DFT results

With a collision-limit estimate on CCSD(T)//PBE0-D3(BJ), we obtain for the gas-phase reaction Zn(CH2SiMe3)Cl → ZnCl + CH2SiMe3 (remark: not checked against measurements) an upper bound on log10(k∞/s⁻¹) at 200 °C of -17.7, an upper bound on log10(k∞/s⁻¹) at 300 °C of -11.3 and an upper bound on log10(k∞/s⁻¹) at 400 °C of -6.7.

Calculations on the gas-phase reaction B(CF3)3 → B(CF3)2 + CF3 with a collision-limit estimate on ωB97M-V//PBE0-D3(BJ) (remark: not checked against measurements) yield an upper bound on log10(k∞/s⁻¹) at 200 °C of -27.5, an upper bound on log10(k∞/s⁻¹) at 300 °C of -19.2 and an upper bound on log10(k∞/s⁻¹) at 400 °C of -13.4.

Calculations on the gas-phase reaction VO(NH2)3 → VO(NH2)2 + NH2 with a collision-limit estimate on r²SCAN-D4//PBE0-D3(BJ) (remark: not checked against measurements) yield an upper bound on log10(k∞/s⁻¹) at 200 °C of -16.2, an upper bound on log10(k∞/s⁻¹) at 300 °C of -10.2 and an upper bound on log10(k∞/s⁻¹) at 400 °C of -6.1.

Calculations on the gas-phase reaction [Ba(NEt2)2]2 → 2 Ba(NEt2)2 with a collision-limit estimate on ωB97M-V//PBE0-D3(BJ) (remark: not checked against measurements) yield an upper bound on log10(k∞/s⁻¹) at 200 °C of -0.9, an upper bound on log10(k∞/s⁻¹) at 300 °C of 3.0 and an upper bound on log10(k∞/s⁻¹) at 400 °C of 5.8.

Calculations on the gas-phase reaction Hf(NH2)3(NMe2) → Hf(NH2)2(NMe2) + NH2 with a collision-limit estimate on r²SCAN-D4//PBE0-D3(BJ) (remark: not checked against measurements; a structure keeps a stray imaginary mode) yield an upper bound on log10(k∞/s⁻¹) at 200 °C of -27.8, an upper bound on log10(k∞/s⁻¹) at 300 °C of -19.9 and an upper bound on log10(k∞/s⁻¹) at 400 °C of -14.3.

Calculations on the gas-phase reaction InMe2(OSiH3) → InMe(OSiH3) + Me with a collision-limit estimate on r²SCAN-D4//PBE0-D3(BJ) (remark: not checked against measurements) yield an upper bound on log10(k∞/s⁻¹) at 200 °C of -7.7, an upper bound on log10(k∞/s⁻¹) at 300 °C of -3.2 and an upper bound on log10(k∞/s⁻¹) at 400 °C of -0.1.

Calculations on the gas-phase reaction SbMe2(iPr) → SbMe2 + iPr with a collision-limit estimate on ωB97M-V//PBE0-D3(BJ) (remark: not checked against measurements) yield an upper bound on log10(k∞/s⁻¹) at 200 °C of -4.6, an upper bound on log10(k∞/s⁻¹) at 300 °C of -0.3 and an upper bound on log10(k∞/s⁻¹) at 400 °C of 2.6.

Calculations on the gas-phase reaction Ta(O)Me3 → Ta(O)Me2 + Me with a collision-limit estimate on ωB97M(2)//PBE0-D3(BJ) (remark: not checked against measurements) yield an upper bound on log10(k∞/s⁻¹) at 200 °C of -19.5, an upper bound on log10(k∞/s⁻¹) at 300 °C of -12.9 and an upper bound on log10(k∞/s⁻¹) at 400 °C of -8.2.